compound; space group; system; method; result
Zn4Pb3Se3Te4; R3m; on the lattice of Zn4Hg3Se3Te4; r²SCAN; "mean distance to the nearest neighbour 2.632 Å; mean distance from the Pb site to its 4 nearest neighbours 2.954 Å"
gold bismuth antimonide Au12Bi3Sb; Fmm2; same cell size and shape as Au12Sn3Sb; r²SCAN; "mean distance to the nearest neighbour 2.846 Å; mean distance from the Bi site to its 12 nearest neighbours 3.035 Å"
SiC; P3m1; under +0.75% shear between [11-20] and [0001]; HSE; "mean distance to the nearest neighbour 1.878 Å; shortest distance from C to its first shell of neighbours 1.878 Å; longest distance from C to its first shell of neighbours 1.889 Å"
Ga3BP2Sb2; Cm; under +3% shear between [100] and [010]; r²SCAN; "mean distance to the nearest neighbour 2.284 Å; shortest distance from Ga to its first shell of neighbours 2.341 Å; longest distance from Ga to its first shell of neighbours 2.658 Å"
ψ-Au3In2; -; (10-10) in-plane biaxial strain of +1.6%, no out-of-plane cell relaxation; r²SCAN; "mean distance to the nearest neighbour 2.805 Å; shortest distance from Au to its first shell of neighbours 2.778 Å; longest distance from Au to its first shell of neighbours 3.008 Å"
MoTaS4; P-6m2; -1.5% uniaxial strain along [0001], other dimensions held; r2SCAN+rVV10; "mean distance to the nearest neighbour 2.436 Å; shortest distance from Mo to its first shell of neighbours 2.421 Å; longest distance from Mo to its first shell of neighbours 2.421 Å"
Ti2GaAl3; R-3m; on the lattice of Hf2GaAl3; r²SCAN; "mean distance to the nearest neighbour 2.757 Å; mean distance from the Ti site to its 16 nearest neighbours 3.102 Å"
ZnO; P3m1; +2.4% uniaxial strain along [11-20], other dimensions held; r²SCAN; "mean distance to the nearest neighbour 1.990 Å; shortest distance from O to its first shell of neighbours 1.988 Å; longest distance from O to its first shell of neighbours 1.995 Å"
Zr5S2Se4Te4; P3m1; on the lattice of Pt5S2Se4Te4; r2SCAN+D3(BJ); "mean distance to the nearest neighbour 2.638 Å; mean distance from the Zr site to its 6 nearest neighbours 2.663 Å"
Ti3Pd5; P4/mmm; +2.4% uniaxial strain along [100], other dimensions held; r²SCAN; "mean distance to the nearest neighbour 2.680 Å; shortest distance from Pd to its first shell of neighbours 2.630 Å; longest distance from Pd to its first shell of neighbours 3.353 Å"
silver manganese vanadium sulfide Ag3Mn3VS8; R-3m; same cell size and shape as Ag3Mn3VSe8; GGA-PBEsol; "mean distance to the nearest neighbour 2.525 Å; mean distance from the S site to its first shell of neighbours 2.631 Å"
intermetallic Co2NiSn; P4/mmm; same cell size and shape as Co2NiGa; r²SCAN; "mean distance to the nearest neighbour 2.437 Å; mean distance from the Sn site to its 12 nearest neighbours 2.530 Å"